First-principles data

[r2SCAN] Mg₃P₂ [P4₂/nmc]: rigidity modulus = 30 GPa, E-modulus = 77 GPa
[r2SCAN] BaPtBi [P2₁3]: rigidity modulus = 12 GPa, E-modulus = 34 GPa
[r2SCAN+U] VO₂ [I4/m]: rigidity modulus = 51 GPa, E-modulus = 137 GPa
[r2SCAN+U] Cs8Mo3O12(AsO4) [P21]: rigidity modulus = 8 GPa, E-modulus = 22 GPa
[r2SCAN+rVV10] ordered BeSn₀.₅Ge₀.₅P₂ [I4̄]: rigidity modulus = 62 GPa, E-modulus = 150 GPa
[r2SCAN+rVV10] SnTaS2 [R-3m]: rigidity modulus = 31 GPa, E-modulus = 79 GPa
[r2SCAN] Li₇BiSe₂ [Immm]: rigidity modulus = 24 GPa, E-modulus = 56 GPa
[r2SCAN] Mo₃Sb₂O₁₄ [P1̄]: rigidity modulus = 57 GPa, E-modulus = 126 GPa